crystal & space group & system & functional & remark & formation energy from the elements [eV per atom] \\
\hline
orthorhombic HfNTi & Pmn2$_1$ & - & GGA-PBE & - & -1.21 \\
trigonal FeMnPb$_4$Se$_4$Te$_2$ & P3m1 & 1 + 1 superlattice & GGA-PBEsol & - & -0.26 \\
trigonal AlIn$_2$N$_3$ & P3m1 & - & GGA-PBE & doubtful: it includes the strain energy of another functional's geometry & -0.26 \\
Hg2MgZnS4 & P3m1 & 1 + 1 superlattice & PET-OMat-S (machine-learned potential) & - & -0.59 \\
EuCd2Sb2 & P-3m1 & - & MACE-MPA-0 (machine-learned potential) & - & -0.51 \\
orthorhombic AgAuCs$_2$O$_2$ & Amm2 & 2 + 2 superlattice & r2SCAN+D3(BJ) & - & -0.88 \\
monoclinic AlAs$_2$BGa$_2$N$_2$ & Pc & 2 + 2 superlattice & SevenNet-l3i5 (machine-learned potential) & - & -0.21 \\
orthorhombic AsIn$_4$N$_2$Sb & Pmm2 & 2 + 2 superlattice & GGA-PBEsol & - & 0.18 \\
orthorhombic As$_2$I$_2$SSe & Pmn2$_1$ & - & PBE+D3(BJ) & - & -0.34 \\
AlGaNP & Pm & 1 + 1 superlattice & PET-MAD-S 1.6 (machine-learned potential) & - & -0.56 \\
trigonal CGeSiSn & P3m1 & - & GGA-PBEsol & - & 0.38 \\
rhombohedral CNZr$_3$ & R32 & - & LAK & doubtful: it includes the strain energy of another functional's geometry & -1.07 \\
monoclinic Ge$_2$PdPt & P2$_1$/c & 2 + 2 superlattice & optB88-vdW & - & -0.39 \\
rhombohedral ordered Hg$_{0.5}$Zn$_{0.5}$Se$_{0.5}$S$_{0.5}$ & R3m & 4 + 4 superlattice & MACE-MPA-0 (machine-learned potential) & - & -0.43 \\
monoclinic palladium diarsenide & C2/c & - & MACE-MPA-0 (machine-learned potential) & - & -0.28 \\
Ni2GeSi & Pmm2 & - & PET-OMat-S (machine-learned potential) & - & -0.30 \\